[r2SCAN] (100)-oriented beta-ZrSi surface in No. 63, 11.2 Å slab: surface energy σ = 2.43 J/m^2
[MACE-MPA-0 (machine-learned potential)] RuCoNi in I4mm, (110) surface, 10.8 Å film: surface energy σ = 2.42 J/m^2
[LDA] (110)-oriented Ba1 Pt1 Sr1 surface in No. 216, 21.0 Å slab (remark: doubtful: it includes the strain energy of another functional's geometry): surface energy σ = 0.54 J/m^2
[HSE06] (11-20)-oriented Cd3 Mg1 S1 Te3 surface in No. 160, 8.9 Å slab: surface energy σ = 0.23 J/m^2
[HSEsol] (010)-oriented Se3 Sn1 surface in No. 11, 8.2 Å slab (remark: doubtful: it includes the strain energy of another functional's geometry): surface energy σ = 0.23 J/m^2
[r2SCAN] (100)-oriented Ag1 Ga1 Mg2 S4 surface in No. 121, 14.2 Å slab: surface energy σ = 0.93 J/m^2
[PET-OMat-S (machine-learned potential)] (101)-oriented Au2 Bi1 Y2 surface in No. 127, 10.3 Å slab: surface energy σ = 0.88 J/m^2
[vdW-DF2] (100)-oriented Be1 S4 Zn3 surface in No. 121, 7.8 Å slab (remark: doubtful: it includes the strain energy of another functional's geometry): surface energy σ = 1.26 J/m^2
[PET-OMAD-S (machine-learned potential)] (100)-oriented Hg3 Te5 Zn2 surface in No. 44, 6.7 Å slab: surface energy σ = 0.22 J/m^2
[optB88-vdW] K2PbSSe in P21/m, (010) surface, 4.3 Å film (remark: doubtful: it includes the strain energy of another functional's geometry): surface energy σ = 0.30 J/m^2
[TM] (010)-oriented Au2 P1 Rb1 Se4 surface in No. 23, 12.0 Å slab (remark: doubtful: it includes the strain energy of another functional's geometry): surface energy σ = 0.15 J/m^2
[r2SCAN] (001)-oriented Ru2 Ta3 W1 surface in No. 74, 13.4 Å slab: surface energy σ = 2.97 J/m^2
[SevenNet-0 (machine-learned potential)] (10-10)-oriented Ni1 P1 Rh1 surface in No. 189, 15.3 Å slab: surface energy σ = 0.99 J/m^2
[PBEsol] (100)-oriented Hf1 N1 Ta1 surface in No. 129, 4.9 Å slab: surface energy σ = 2.75 J/m^2
[HSE06] Sc6As2S in C2/m, (110) surface, 7.0 Å film (remark: doubtful: it includes the strain energy of another functional's geometry): surface energy σ = 1.47 J/m^2
[PBEsol] (10-10)-oriented Al6 Ru1 Si2 surface in No. 189, 11.7 Å slab: surface energy σ = 1.01 J/m^2
[WC] Ba6Pt2Au in P-31m, (10-10) surface, 20.5 Å film (remark: doubtful: it includes the strain energy of another functional's geometry): surface energy σ = 0.75 J/m^2
[r2SCAN] (001)-oriented Ca2 Ga1 Pd6 surface in No. 12, 17.6 Å slab: surface energy σ = 1.02 J/m^2
[r2SCAN] (010)-oriented Ge1 La1 Pt1 Si1 surface in No. 11, 13.0 Å slab: surface energy σ = 1.17 J/m^2
[PET-OMat-S (machine-learned potential)] (10-10)-oriented Cd1 Pb2 Se3 surface in No. 164, 10.9 Å slab: surface energy σ = 0.31 J/m^2
[PBEsol] (110)-oriented Bi1 Cu1 F2 S1 surface in No. 63, 14.7 Å slab: surface energy σ = 0.31 J/m^2
[r2SCAN] (101)-oriented Ca2 Rh1 surface in No. 140, 11.5 Å slab: surface energy σ = 0.74 J/m^2
[MACE-MPA-0 (machine-learned potential)] (110)-oriented Ba1 S3 V1 surface in No. 20, 22.9 Å slab: surface energy σ = 0.27 J/m^2
[r2SCAN] (001)-oriented Ge1 O4 Si1 surface in No. 14, 7.0 Å slab: surface energy σ = 1.89 J/m^2
[r²SCAN+rVV10] Fe4Co3 in R-3m, (0001) surface, 17.0 Å film: surface energy σ = 2.95 J/m^2
[HSE06] (001)-oriented Ag1 Mg4 Y1 surface in No. 51, 7.6 Å slab (remark: doubtful: it includes the strain energy of another functional's geometry): surface energy σ = 0.99 J/m^2
[LDA] (11-20)-oriented Ge4 S2 Sn1 Te3 surface in No. 160, 8.1 Å slab (remark: doubtful: it includes the strain energy of another functional's geometry): surface energy σ = 0.48 J/m^2
[HSE06] (100)-oriented Hf2 Ru1 Si2 surface in No. 127, 18.8 Å slab (remark: doubtful: it includes the strain energy of another functional's geometry): surface energy σ = 2.55 J/m^2
[MACE-MPA-0 (machine-learned potential)] (10-10)-oriented Rh2 Ta3 V3 surface in No. 155, 4.0 Å slab: surface energy σ = 2.48 J/m^2
[r²SCAN+SOC] (110)-oriented Bi1 Ir1 Th1 surface in No. 216, 4.8 Å slab: surface energy σ = 1.01 J/m^2
[HSE06] V8Ni in I4/mmm, (100) surface, 17.4 Å film (remark: doubtful: it includes the strain energy of another functional's geometry): surface energy σ = 3.29 J/m^2
[PBEsol] (001)-oriented Cd1 Pb4 S5 surface in No. 71, 10.3 Å slab: surface energy σ = 0.68 J/m^2